Computed values

crystal & space group & case & functional & remark & result \\
\hline
1L WS2 covered by amorphous HfO2 & - & O atom (bonded to 3 Hf at 2.01 to 2.28 Å; 2.4 Å from the defect's centre; 3.7 Å into the amorphous HfO2 from the interface) at an O vacancy (charge +2; 2.1 Å into the amorphous HfO2 from the interface) in a stack & PBEsol ΔSCF on HSE06+D3(BJ) geometries & atoms' shifts narrowly missed their lab check; one small model of the interface; includes a wider rearrangement of the stack & core-level O 1s binding-energy shift (relative to the same atom without the defect) 0.69 eV; initial-state part of the O 1s shift (relative to the same atom without the defect) 0.74 eV; final-state (screening) part of the O 1s shift (relative to the same atom without the defect) -0.05 eV \\
monoclinic ZrO2 & P2_1/c & fluorine in an interstitial position next to a niobium-on-zirconium substitution, charge 0, atom: F with 4 Zr at 2.15 to 2.74 Å and 7 O at 2.30 to 2.73 Å, part of the defect & r2SCAN ΔSCF & such values missed their lab check, which had only other elements & core-level F 1s binding-energy shift (relative to F on O's site at charge +1) -1.97 eV; initial-state part of the F 1s shift (relative to F on O's site at charge +1) -1.73 eV; final-state (screening) part of the F 1s shift (relative to F on O's site at charge +1) -0.24 eV \\
HfO2 & Pca2_1 & tantalum-on-hafnium substitution, charge 0, spin 1/2, about C1 symmetry, nucleus: O with 1 Ta at 2.02 Å and 2 Hf at 2.13 to 2.15 Å, 2.02 Å from the atom with the most spin & HSE06 & the electron may be partly the host's own & principal ¹⁷O hyperfine value (smallest in size) -3.25 MHz; principal ¹⁷O hyperfine value (middle in size) 5.65 MHz; principal ¹⁷O hyperfine value (largest in size) 7.22 MHz; core-polarization part of the isotropic ¹⁷O hyperfine coupling 0.77 MHz \\
antipolar orthorhombic (Pbca) Hf0.25Zr0.75O2 doped with 6.25 cat.% La, charge-compensated by oxygen vacancies on 1.56% of the O sites & - & zero external stress, random alloy modelled by one Zr23Hf7La2O63 SQS & r2SCAN+rVV10 & not checked against measurements & shortest edge of the pseudocubic cell 5.051 Å; middle edge of the pseudocubic cell 5.120 Å; longest edge of the pseudocubic cell 5.279 Å \\
reactant complex of the gas-phase ligand exchange SiH(N(CH3)2)3 + Zn(C2H5)2 → Si(CH2CH3)(N(CH3)2)3 + ZnH(C2H5) & - & multiplicity = 1 & ωB97X-D3(BJ) & - & Zn-H distance (bond that the reaction forms) 3.30 Å; Zn-H Mayer bond order (bond that the reaction forms) 0.00 \\
CoSi2 & Fm-3m & yttrium diffusion by exchange with a vacancy, on the Co sublattice, in a pair with one Co vacancy & RPBE on r2SCAN geometries & not checked against measurements; the host rearranges differently round the pair and the lone vacancy; in the lowest pair an atom of Si has filled the Co vacancy and left its own site empty & solute-vacancy binding energy (positive if they attract) 1.59 eV \\
InP & F-43m & B solute atom at an In lattice site, coherent TB on (111),, rotational twin, defect charge q = 0 & r2SCAN (VASP) & a relaxation didn't converge & relaxation volume (far from the fault) -38.8 Å³ \\
Ni & Fm-3m & unsupported (100) film with a thickness of 1.21 nm, made, conduction along [011] at 300 K, 7 atomic planes thick & RPBE on rescaled PBEsol geometries & not checked against measurements & ballistic conductance per width (Fermi level shifted by -0.2 eV) 23.7 G₀/nm; ballistic conductance per width (Fermi level shifted by -0.1 eV) 24.8 G₀/nm; ballistic conductance per width (Fermi level shifted by +0.1 eV) 23.7 G₀/nm; ballistic conductance per width (Fermi level shifted by +0.2 eV) 21.4 G₀/nm \\
Ta & Im-3m & H occupying an interstitial site at a ⟨100⟩ dislocation of edge character, b = ⟨100⟩, line direction ⟨011⟩, slip plane (011), defect spacing of 9.3 Å along the line & r2SCAN on PBEsol geometries & this method missed its lab check & binding energy to the dislocation (positive if they attract) 0.28 eV \\
hexagonal GaN & - & rhenium-on-gallium substitution, defect charge +2, spin magnetic moment 2 μ_B & r²SCAN & - & distance from Re to N (the 3 nearest N) 1.93 Å; stretching force constant between Re and N (the 3 nearest N) 16.0 eV/Å²; distance from Re to N (the 4th nearest N) 1.95 Å; stretching force constant between Re and N (the 4th nearest N) 14.7 eV/Å² \\
GaAl3P4 & P-43m & sodium-on-aluminum substitution, ordered alloy & HSE06 & - & distance from the Na atom to its nearest neighbour, P (charge -2) 2.57 Å; displacement of the Na atom from the lattice site (charge -2) 0.02 Å \\
hydroxylated (001) surface of anatase TiO2 with 4.7 terminal OH groups per nm² & - & C atom (bonded to H, C and N; 2.3 Å above the adsorbate-free surface's top heavy atom) of intact adsorbed imidazole, surface coverage 0.78 nm⁻² & r2SCAN on r2SCAN+rVV10 geometries & the real surface's full reconstruction is left out & Bader charge of C (ground state) 0.41 e; Bader charge of C (with the core hole, counting its charge) -0.75 e; adsorbate's gain of Bader electrons with the core hole (which overstates the charge transfer) 0.12 \\
Gd-substituted polar orthorhombic Hf0.75Zr0.25O2 with Gd on 12.5% of cation sites and 3.12% of the O sites vacant to compensate it & - & at zero stress, single quasirandom Hf21Zr7Gd4O62 supercell without domain walls, tensor axes: 1 long axis, 3 along P (P = 0 in fluorite) & r²SCAN & not checked against measurements & piezoelectric constant e33 -0.73 C/m²; piezoelectric constant e31 -0.59 C/m²; piezoelectric constant e32 -1.09 C/m²; piezoelectric constant e15 0.10 C/m²; piezoelectric constant e24 0.65 C/m² \\
S adsorbed on Ru(10-11) & - & S areal density 1.5 nm⁻², minimum-energy site & rev-vdW-DF2 & - & largest displacement of a host atom 0.08 Å; strain energy of the host lattice 0.13 eV \\
SiO2/Si3N4 interface & - & added P atom (bonded to 3 N at 1.70 to 1.76 Å; 2.1 Å into the amorphous Si3N4 from the interface) at a Si dangling bond (backed by three N) with P in place of the Si (charge 0; 2.1 Å into the amorphous Si3N4 from the interface) in a stack & HSE06 ΔSCF & atoms' shifts narrowly missed their lab check; one small model of the interface & core-level P 2p3/2 binding energy (from the valence band maximum of amorphous Si3N4, calibrated to one measured line) 130.20 eV \\
dissociation of Mo(NH3)Br* into MoBr* and NH3* on Mo/N-terminated β-Mo2N(001) & - & - & optB88-vdW//rev-vdW-DF2 & this method puts whole depositions too far uphill; the program warned about an electronic state & reaction energy (each species adsorbed separately) -0.05 eV \\
zinc-blende GaP & F-43m & interstitial P, net spin 0 μB at charge +1 and 1 μB at charge 0, in a metastable form at charge +1 & HISS & such barriers missed their lab check, and real ones can be far lower & classical capture barrier from the configuration-coordinate curves (hole capture at charge 0) 0.11 eV; Marcus capture barrier (hole capture at charge 0) 0.05 eV \\
Rh atom dissolved interstitially in amorphous GeO2 & - & charge state q = 0, arithmetic mean over cells & DD-PBE0 on r2SCAN geometries & not checked against measurements; a learned potential made the glass & barrier to migrate 10 Å from its lowest site 1.85 eV \\
gas-phase insertion TaH3Cp2 + SiHCl → TaH2(SiH2Cl)Cp2 & - & - & r2SCAN-D4//ωB97X-D3(BJ) & the same calculation in ωB97M-V missed its lab check on activation energies & activation enthalpy at 298 K (from separated reactants, singlet path) -103.8 kJ/mol \\
Pt monomer at a close-packed step on Ag(100) & - & - & transition-state theory on r2SCAN+rVV10 & this method missed its lab check on barriers; the adatom is metastable, as it's lower once it enters or rearranges the surface; the prefactor is assumed, and may be tenfold off & rate per path of descending the step by exchange (25 °C) 3e+06 s⁻¹; rate per path of descending the step by exchange (100 °C) 4.6e+07 s⁻¹; rate per path of descending the step by exchange (250 °C) 1e+09 s⁻¹; rate per path of descending the step by exchange (400 °C) 5.8e+09 s⁻¹ \\
aqueous conversion of [TeO2(C2H3O2)(OH)3]²⁻ (octahedral, singlet, ligand bound by 1 carboxyl O) to [TeO3(C2H3O2)(OH)]²⁻ (trigonal bipyramidal, singlet, ligand bound by 1 carboxyl O) & - & balanced by liquid water; ligand, in any protonation state: acetate & ωB97M-V/SMD//B3LYP-D4 with no outer waters & not checked against measurements & standard Gibbs energy change at 25 °C 8.1 kJ/mol \\
reaction Rh(acac)(cod)* → Rh(cyclo[CH2CH2CHCHCH2CHCHCH])(acac)* + H* on Rh(111) precovered with 5.7 CO per nm² & - & 1.57 nm² cell, acac: acetylacetonate, cod: 1,5-cyclooctadiene & rev-vdW-DF2 & - & C-H distance in the transition state (breaking bond) 1.57 Å; magnitude of the transition state's imaginary frequency (rigid slab) 908 cm-1; net Bader charge on the adsorbate in the transition state 0.08 e; zero-point correction to the forward barrier -0.18 eV \\
MoP & P-6m2 & gallium diffusion by exchange with a vacancy, on the Mo sublattice, in a pair with one Mo vacancy & PBEsol on r2SCAN geometries & the same calculation in r2SCAN missed its lab check; a structure wasn't relaxed in its final electronic state & activation energy of diffusion at a fixed vacancy concentration 3.39 eV \\
AlH2(MeCp) adsorbed on Al-terminated D023-ZrAl3(110) & - & - & r2SCAN+rVV10//rev-vdW-DF2 & the same calculation in rev-vdW-DF2 missed its lab check on binding energies & harmonic free energy of adsorption at 10 Pa (200 °C) -1.30 eV; harmonic free energy of adsorption at 10 Pa (300 °C) -1.00 eV; harmonic free energy of adsorption at 10 Pa (400 °C) -0.71 eV \\
Ir atom dissolved interstitially in amorphous GeSe & - & net charge -1, Fermi energy at midgap, cell average over ground-state sites & DD-PBE0 on r2SCAN geometries & not checked against measurements; a learned potential made the glass & solution energy (against a free Ir atom) -7.47 eV \\
beta-Si3N4 & - & silicon-on-nitrogen antisite defect next to a carbon-on-nitrogen substitution, charge -1, spin 1/2, on the N site with 3 Si at a mean 1.73 Å and the N site with 3 Si at a mean 1.73 Å, about C1 symmetry, nucleus: Si with 4 N at 1.69 to 1.73 Å, 2.99 Å from the atom with the most spin & r2SCAN on HSE06 geometries & this charge is never the stable one; the isotropic part lacks core polarization & isotropic ²⁹Si hyperfine coupling a -50.3 MHz; axial ²⁹Si hyperfine coupling b (A∥ = a + 2b) -1.79 MHz \\
short-circuited Ru/wz-Al0.67Sc0.33N/Ru heterostructure with all layers (0001)-oriented & - & 8 cation planes thick, ordered alloy with zigzag chains of the rarer cation, hcp Ru strained to fit the film, abrupt single-domain model, with 1 N added for each outermost cation at its top interface, polarized toward the top interface & LDA on r2SCAN+rVV10 geometries & the same calculation in HSE06 missed its lab check & electron barrier (interface that the polarization points away from) 1.21 eV; electron barrier (interface that the polarization points toward) 1.62 eV; hole barrier (interface that the polarization points away from) 1.63 eV; hole barrier (interface that the polarization points toward) 1.22 eV \\
gas-phase dissociative ionization e⁻ + Sc(OMe)3 → Sc(OMe)2 + OCH3⁺ (rearranged) + 2 e⁻ & - & - & CCSD(T)//ωB97X-D3(BJ) & not checked against measurements & thermochemical threshold energy at 0 K 12.16 eV \\
rutile GeO2 & P4_2/mnm & titanium in an interstitial position, in the most stable geometry along its diffusion pathway & HSE06 & not checked against measurements & relaxation volume (charge +2, Fermi level at the valence band top) 26.9 Å³; relaxation volume (charge +2, Fermi level at the conduction band bottom) 43.8 Å³ \\
adsorbate-free Co(0001) & - & C atom (bonded to H, C and N; one of 2 alike) of intact adsorbed 1,3-dimethylimidazol-2-ylidene, surface coverage 1.19 nm⁻² & r2SCAN+rVV10 & - & bond length C-H 1.08 Å; bond length C-C 1.35 Å; bond length C-N 1.37 Å; height above the adsorbate-free surface's top heavy atom 4.5 Å \\
amorphous InZnO_x (In/Zn = 5/1) & - & In atom (neighbours O at 2.05, 2.18, 2.18, 2.18 and 2.41 Å; nearest metal Zn at 3.18 Å; 6.72 Å from the defect) at an O vacancy holding one H (charge 0; as H on metal; the missing O was bonded to 3 In; nearest metals In at 2.1 Å, In at 2.1 Å, In at 2.2 Å, In at 3.1 Å and Zn at 3.5 Å) & HSE06 on r2SCAN geometries & a learned potential made the glass; the structure isn't a minimum in HSE06; it may ionize in a larger cell; this form is never the stable one in HSE06 & net s spin on the atom (in its PAW sphere) 0.005 electrons; net p spin on the atom (in its PAW sphere) 0.002 electrons; net d spin on the atom (in its PAW sphere) 0.001 electrons \\
B-Nb2O5 & C2/c & Pt on Nb's site, with the pure elements as reservoirs & r2SCAN with HSE06 band edges & not checked against measurements & formation energy with Fermi level in mid gap 9.07 eV; most stable charge with Fermi level in mid gap -1 e \\